Gd replacing Mo (Gd_Mo) in hexagonal MgMoN2 in P6_3/mmc (sublattice concentration 1/8) was studied in GGA-PBEsol, where its lattice parameter a equals 2.957 angstrom, its c lattice constant equals 10.49 angstrom, its mean distance between the dopant and its 6 nearest neighbours equals 2.247 angstrom and its relative variation of the volume per atom equals 3.897 %.
Within SevenNet-l3i5 (machine-learned potential), monoclinic Sr2Sn3O8 in C2/m is found to have a formation enthalpy of -2.11 eV/atom.
Ba3Mg2Zn in P4/mmm was studied in MACE-MPA-0 (machine-learned potential), where its modulus of rigidity (Hill average) equals 14.05 GPa, its VRH Young's modulus equals 33.93 GPa, its elastic constant C11 equals 33.14 GPa, its elastic constant C12 equals 11.78 GPa, its elastic constant C13 equals 13.69 GPa and its elastic constant C33 equals 29.58 GPa.
Within optB86b-vdW, a film with its surfaces parallel to the (10-10) planes of Ca2Ag (t ≈ 7 Å, outermost Ca atoms replaced with Sr) is found to have a work function Φ of 2.68 eV.
When TaB2 (P6/mmm) is measured, the work function is 4.09 eV (298 K). Within r²SCAN+D3(BJ)+SOC, the (110) tetragonal TaB2 surface in I4_1/amd (11.2-Å-thick slab) is found to have a work function Φ of 4.18 eV.
Zr5RhZn4 in P4/mmm was studied in r²SCAN, where its formation enthalpy equals -0.42 eV/atom.
monoclinic Fe2Pt2PdNi in Cm was studied in r²SCAN, where its calculated energy band gap equals 0.00 eV.
A film with its surfaces parallel to the (001) planes of BaNiGe (roughly 8 angstroms thick, using the ordered phase's crystallographic axes, outermost germanium atoms replaced by gallium) was studied in GGA-PBEsol, where its mean nearest-neighbour distance equals 2.567 angstrom, its thickness between the outermost atoms equals 6.611 angstrom and its d_NN between a substituted site and the rest of the film equals 2.299 angstrom.
MgY2MnB in P4/mmm was studied in MACE-MPA-0 (machine-learned potential), where its volume per atom equals 21.0 Å³ per atom.
Within GGA-PBEsol, a neutral vacancy on the Si sublattice (V_Si) (next to 4 Ge, 1 Hf, 5 Si and 4 Ti) in monoclinic HfTi3Ge2Si6 in C2 (supercell size: 36 atoms) is found to have a near-Fermi-level density of states (DOS, window half-width ≈ 0.4 eV) of 0.438 states/eV per atom.
Within LDA, P replacing Te (P_Te) (site 8 of 8) in triclinic TiHf2NbTe8 in P1 (sublattice concentration 1/16) is found to have a near-Fermi-level density of states (DOS, window half-width ≈ 0.4 eV) of 0.442 states/eV per atom.
Ag replacing Ir (Ag_Ir) (site 1 of 3) in tetragonal Y2Ir4CoSi3 in P-4m2 (sublattice concentration 1/16) was studied in r²SCAN+rVV10, where its near-Fermi-level density of states (DOS, window half-width ≈ 0.4 eV) equals 0.483 states/eV per atom, its spin polarization P close to the Fermi level equals 0.24 %, its net spin magnetic moment per cell equals 7.821 μ_B and its maximum spin magnetic moment on a single atom equals 2.012 μ_B.